| formula | system | method | remark | quadrupole coupling eQVzz/h of ⁶⁹Ga [MHz] | net spin on the atom (in its Voronoi cell) [electrons] |
|---|---|---|---|---|---|
| α-GaN | cadmium-vacancy pair (Cd_Ga–Vac_N), charge +1, spin 1/2, about Cs symmetry, nucleus: Ga with 3 N at 1.89 Å, 3.24 Å from the atom with the most spin | r²SCAN on HSE06 geometries | this charge is never the stable one | 88.5 | 0.102 |